Simulation summary

| Compound | Symmetry | System | Method | Remark | Result |
|---|---|---|---|---|---|
| rhombohedral In₅AlN₆ | R3 | -3.6% biaxial (0001) strain at constant perpendicular cell length | DFT (PBE) | - | conduction-band effective mass 0.06 mₑ |
| tetragonal Cr₂Tl | I4/mmm | - | r2SCAN meta-GGA | - | atomic volume 14.9 Å³/atom |
| GeC | - | atomically thin sheet, εxx = +1.6%, other strain components zero, x ∥ shortest lattice vector | GFN1-xTB (tight binding) | - | minimum optical phonon frequency ω_min at the Γ point (imaginary modes negative) 236.5 cm⁻¹ |
| BiGaSe2Te | R3m | - | DFT-LDA | doubtful: it includes the strain energy of another functional's geometry | heat of formation -0.28 eV per atom |
| Ge3Si | P63mc | +3% shear strain between [0001] and [1-100] | PET-MAD-S 1.6 (machine-learned potential) | - | strain energy 2.114 meV atom⁻¹; shear stress σs 1.067 GPa |
| Cd2Zn6SeS5Te2 | Cmm2 | - | DFT (PBE) | - | distance from cadmium to the furthest atom in its first coordination sphere 2.643 angstrom |
| orthorhombic Fe₃Co₂Pt | Cmmm | - | DFT (PBEsol) | - | DOS near EF (about ±0.2 eV) 1.016 states/eV per atom; spin polarisation near the Fermi level -72.02 %; largest local magnetic moment (spin contribution) 2.834 Bohr magnetons |
| antiperovskite Fe₃GaC | - | ISPIN = 1 | r2SCAN meta-GGA | doubtful | DOS near EF (about ±0.4 eV) 1.020 states/eV per atom |